Calculated properties

amorphous InGaZnO4 of low density (5.24 g/cm³), O atom (bonded to 2 In and 1 Ga at 1.89 to 2.14 Å), defect-free, quenched sample 1
functional: r²SCAN with semicore states
remark: such values missed their lab check; a learned potential made the glass
quadrupole coupling C_Q of ¹⁷O: 4.84 MHz

formation of the F⁺ fragment ion from gaseous SnFCl3⁺ by neutral loss of SnCl3
functional: ωB97M-V//ωB97X-D3(BJ)
remark: not checked against measurements
dissociation energy at 0 K: 10.45 eV

host Zn-O bond close to the interface of an amorphous HfO2 film on amorphous InGa3Zn2O8, 0.2 Å into the amorphous InGa3Zn2O8 from interface 2, total charge 0, reaction: Zn-O + H2 → Zn-H + H-O
functional: HSE06
remark: one path at one site in one model; not checked against measurements
energy of the initial state relative to the neutral site alone and H2 in the gas: 1.47 eV
energy of the transition state relative to the neutral site alone and H2 in the gas: 1.60 eV
energy of the final state relative to the neutral site alone and H2 in the gas: 0.77 eV

gas-phase reaction of PtCl2(CO) with HCl giving the oxidative-addition product PtHCl3(CO)
functional: ωB97M-V//ωB97X-D3(BJ)
remark: this method missed its lab check on transition metals' reaction enthalpies
reaction enthalpy at 298 K: 5.0 kJ/mol
Gibbs energy of reaction at 100 °C and 1 bar: 57.6 kJ/mol
Gibbs energy of reaction at 200 °C and 1 bar: 71.6 kJ/mol
Gibbs energy of reaction at 300 °C and 1 bar: 85.5 kJ/mol
Gibbs energy of reaction at 400 °C and 1 bar: 99.1 kJ/mol

w-Al0.67Sc0.33N:La with La at 8.33% of cation sites, (0001) film, -2% biaxial strain, one Al28Sc16La4N48 SQS, single-domain
functional: PBEsol
remark: not checked against measurements
elastic constant C11: 250 GPa
elastic constant C12: 142 GPa
elastic constant C13: 119 GPa
elastic constant C33: 224 GPa
elastic constant C44: 64 GPa

hydroxylated α-cristobalite SiO2(101) with 4.9 single silanols per nm², reaction O-Sn(NMe2)3* + H → O-Sn(NMe2)2(NMeCH2)* + H2 (hydrogen abstraction by a radical; following O-H* + Sn(NMe2)4 → O-Sn(NMe2)3* + HNMe2; the grafted Sn is bonded to one O of the surface), 1.63 nm² surface cell
functional: r²SCAN+rVV10
remark: not checked against measurements; no saddle was found
activation barrier (from the start of the path): 0.00 eV
overall barrier (largest rise from any state to a later one, desorption included): 0.03 eV

the gas-phase reaction AlCl2(OEt) → AlCl(OEt) + Cl
functional: a collision-limit estimate on ωB97M-V//PBE0-D3(BJ)
remark: not checked against measurements
log10 of an upper bound on the high-pressure rate constant in s⁻¹ (200 °C): -38.0
log10 of an upper bound on the high-pressure rate constant in s⁻¹ (300 °C): -28.4
log10 of an upper bound on the high-pressure rate constant in s⁻¹ (400 °C): -21.7

CoSi-on-CoSi(100) thermal ALD (Co/Si-terminated starting surface, CoH(PF3)4 pulse, then Si2Cl6 pulse, then H2 pulse), doses: 10 Pa for 2 s then 100 Pa for 10 s then 100 Pa for 10 s, with 5 s purges
functional: a mean-field microkinetic model on RPBE//rev-vdW-DF2 (worse than guessing on published processes)
remark: this model missed its lab check; growth from the precursor alone may be false; no growth of CoSi; that may be false, as this functional puts deposition too far uphill
net Co growth per cycle (100 °C): 0.00 atoms/nm²
net Si growth per cycle (100 °C): 0.00 atoms/nm²
net Co growth per cycle (200 °C): 0.00 atoms/nm²
net Si growth per cycle (200 °C): 0.00 atoms/nm²
net Co growth per cycle (300 °C): 0.00 atoms/nm²
net Si growth per cycle (300 °C): 0.00 atoms/nm²

surface reaction Co(CH2CHCH)(CO)3_ads → Co(CO)3_ads + CH2CHCH_ads over Co(0001)
functional: rev-vdW-DF2
remark: this method missed its lab check; the saddle is mainly another motion than the bond's breaking
activation barrier from the adsorbed reactant: 0.30 eV

CH3CHNCH3* → CH3CNCH3* + H* on the Sc/Si-terminated ScSi(010) surface (lattice constants c < a < b)
functional: optB88-vdW//rev-vdW-DF2
remark: not checked against measurements; the program warned about an electronic state
reaction energy (each species adsorbed separately): -0.03 eV

O_i in a-In-Ga-Zn-O (In:Ga:Zn = 1:1:2), at a site where it rests at charge 0 as a peroxide ion, with O bonded to Ga at 2.13 Å, Zn at 2.16 Å, In at 2.22 Å, and O bonded to Ga at 1.91 Å, Zn at 2.10 Å, Zn at 2.11 Å
functional: HSE06
remark: a learned potential made the glass; not checked against measurements, and a related check on crystals missed; a single hole may be bound too weakly; one site in one model
transition level below conduction band (0/-1): 0.60 eV
transition level above valence band (0/-1): 1.80 eV

OH adsorbed on the Mo (321) facet
functional: rev-vdW-DF2
net Bader charge on the adsorbate: -0.61 e
work function change on adsorption (one adsorbate per 1.11 nm²): -0.12 eV
highest harmonic wavenumber of the adsorbate: 3634 cm-1

CF3 on Ir(111) with one fcc-hollow O per four surface Ir atoms in a (2×2) arrangement, non-dissociative adsorption, θ = 0.98 nm⁻²
functional: vdW-DF2
remark: not checked against measurements; a bond of the surface opens
adsorption energy (negative if bound): -2.05 eV

wurtzite AlN, Al vacancy (VAl), total magnetic moment 3 μB for q = 0 and 2 μB for q = -1
functional: HSE06
remark: the carrier changes its orbital on the way; such barriers missed their lab check, and real ones can be far lower
classical capture barrier from the configuration-coordinate curves (hole capture at charge -1): 0.93 eV
Marcus capture barrier (hole capture at charge -1): 0.73 eV

amorphous Cu80Si20 (a-Cu80Si20), quenched from the melt, no thermal motion
functional: r²SCAN + Kubo-Greenwood on PBEsol geometries
remark: this method missed its lab check on glasses; over 15% unsure, as the sampled cells differ; a learned potential made the glass
residual resistivity: 93.5 μΩ cm

rutile O2Sn, Sn-site In (InSn), charge -1, atom: O with 2 Sn at 2.01 to 2.03 Å and 1 In at 2.15 Å, 2.1 Å from the defect
functional: r²SCAN ΔSCF
remark: such values missed their lab check
core-level O 1s binding-energy shift (relative to the perfect crystal): -0.79 eV
initial-state part of the O 1s shift (relative to the perfect crystal): -0.83 eV
final-state (screening) part of the O 1s shift (relative to the perfect crystal): 0.04 eV

AsGa [#216], substitutional Cu on the Ga site at the As-core 90° Shockley partial, Burgers vector 1/6⟨112⟩, line along ⟨110⟩, glide plane (111), core structure: glide set, with the double-period reconstruction, one defect per 16.0 Å of line
functional: r2SCAN
distance from Cu to its nearest atom (at the core, charge -2): 2.35 Å
Löwdin charge of Cu (at the core, charge -2): 0.74 e
distance of its best site from the core's centre (charge -2): 0.7 Å
excess Voronoi volume of its best site in the clean core (charge -2): 3.0 %

gas-phase reaction [GaMe2(SH)]2 → 2 GaMe2(SH)
functional: ωB97M-V//PBE0-D3(BJ)
remark: not checked against measurements
dissociation enthalpy at 298 K: 118.2 kJ/mol
Gibbs energy of reaction at 298 K and 1 bar: 55 kJ/mol
Gibbs energy of reaction at 500 K and 1 bar: 12 kJ/mol
Gibbs energy of reaction at 700 K and 1 bar: -29 kJ/mol

gaseous CH2FCHF2⁻, doublet, in loosely held pieces, anion of: 1,1,2-trifluoroethane
functional: ωB97X-D3(BJ)
remark: the ion is at best metastable
least positive Hirshfeld charge on one F atom: -0.67 e
most positive Hirshfeld charge on one F atom: -0.15 e
Hirshfeld spin population on each F atom: 0.02

HfF4(100) surface, top Hf atom (originally bonded to 6 F) carrying 1 PMe3, 1.52 nm² surface cell
functional: r²SCAN+rVV10
Bader charge of the Hf atom: 2.81 e
total Bader charge of the ligands: 0.27 e
outward displacement of the Hf atom: 0.07 Å
length of the Hf atom's shortest bond to the surface: 2.07 Å
number of the Hf atom's remaining bonds to the surface: 5

gas-phase elimination of the OH⁻ anion from NbO(OH)2⁻ to leave NbO(OH)
functional: ωB97M-V//ωB97X-D3(BJ)
remark: not checked against measurements
dissociation energy at 0 K: 4.59 eV

gaseous Nb(NtBu)Cl, name: (tert-butylimido)chloroniobium
functional: ωB97M-V//ωB97X-D3(BJ)
remark: a ground state's spin is unsure
Nb 4d share of the extra electron's orbital in the relaxed anion: 70 %
Nb 5s share of the extra electron's orbital in the relaxed anion: 24 %
share of the extra electron's orbital in the relaxed anion that lies outside the free atoms' occupied shells: 4 %
root-mean-square radius of the extra electron's orbital in the relaxed anion: 1.6 Å

gas-phase ligand exchange Ru(C2H5)Cp(CO)2 + AlI3 → RuCpI(CO)2 + Al(C2H5)I2
functional: transition-state theory with Eckart tunneling on PW6B95-D3(BJ)//ωB97X-D3(BJ)
remark: not checked against measurements
log10 of the rate constant in cm³ molecule⁻¹ s⁻¹ (100 °C, high-pressure limit): -17.6
log10 of the rate constant in cm³ molecule⁻¹ s⁻¹ (200 °C, high-pressure limit): -17.4
log10 of the rate constant in cm³ molecule⁻¹ s⁻¹ (300 °C, high-pressure limit): -17.2
log10 of the rate constant in cm³ molecule⁻¹ s⁻¹ (400 °C, high-pressure limit): -17.1

gaseous Ir(C5Me5)(cod), cod: 1,5-cyclooctadiene
functional: PBE0-D3(BJ)
shortest Ir-C distance (centre to ligand): 2.091 Å
longest Ir-C distance (centre to ligand): 2.261 Å
intrinsic atomic orbital charge on the central Ir: 0.83 e
Bader charge on the central Ir: 0.56 e